Computed values

gallium telluride (GaTe), two-dimensional crystal, +0.75% in-plane biaxial strain by HSE06@PBE → calculated minimum direct band gap 2.163 eV
wurtzite copper hydride by DFT-PBEsol → transverse wave speed c_T in a polycrystalline solid 2.233 km s⁻¹, θ_D from elastic constants 379.4 K
iron(II) selenide (FeSe) [#194] by DFT (LDA) (remark: doubtful: it includes the strain energy of another functional's geometry) → ΔE relative to P4/nmm 96.35 meV atom⁻¹
CoNiCu2 [#99] by DFT-PBEsol → E_f 0.05 eV/atom
TiTaO4 [Cmmm], at 10 GPa by LDA+U → average DOS within approximately ±0.2 eV of the Fermi level 0.454 states/eV per atom, spin polarization around the Fermi energy 45.40 %, largest single-site spin moment (m_max) 0.350 μ_B
ordered Al0.5In0.5N [#8] by DFT-HSE06 → calculated minimum direct band gap 2.348 eV; vs experiment: Al0.5In0.5N (alloy, wurtzite, P63mc): optical gap = 2.56 eV (film, sputtered on sapphire, degenerate n-type 10^20-10^21 cm-3, Burstein-Moss shifted)
GeSi5N8 [I-4], +3% biaxial strain in the (001) plane by DFT-PBE → mean biaxial stress (tension positive) 10.39 GPa
Ga5AlP3Sb3 [#146] by DFT-PBE → average DOS within approximately ±0.4 eV of the Fermi level 0.065 states/eV per atom
Y8O8STe3 [#123], pressurized to 8 GPa by DFT-PBEsol → unit-cell edge length a 3.770 angstrom, lattice parameter c 23.50 angstrom, calculated density 6.236 g cm⁻³, average distance from each atom to its closest neighbor 2.393 angstrom, minimum first-shell distance around S 3.162 angstrom, longest S bond length in the first coordination shell 3.892 angstrom
NaV6CuO12 [P2] by PBE+U → unit-cell edge length a 5.078 angstrom, lattice parameter b 9.216 angstrom, lattice parameter c 6.062 angstrom, lattice angle β of the conventional cell 111.6 degrees
tetrairon nitride (Fe4N) [#221], uniaxial [001] strain of +0.5% by rSCAN → net spin moment 2.17 μB/atom; vs experiment: unstrained Fe4N (cubic, Pm-3m): saturation moment per atom = 1.78 μB (low temperature)
InGaPSb [R3m], -1.6% uniaxial strain along [0001] by PBE+D3(BJ) → average DOS within approximately ±0.2 eV of the Fermi level 0.144 states/eV per atom, energy difference ΔE with respect to the unstrained lattice 1.831 meV atom⁻¹, uniaxial stress σ (positive in tension) -1.420 GPa